| Crystal | Symmetry | Case | Method | Remark | ⁹¹Zr quadrupole coupling constant CQ [MHz] |
|---|---|---|---|---|---|
| monoclinic zirconia | P2₁/c | fluorine substitutional on oxygen complexed with a hafnium substitutional on zirconium, charge 0, spin 1/2, on the O site with 3 Zr at a mean 2.09 Å, about C1 symmetry, nucleus: Zr with 6 O at 2.12 to 2.26 Å and 1 F at 2.23 Å, with the most spin | PBEsol on HSE06 geometries | not checked against measurements | -36.0 |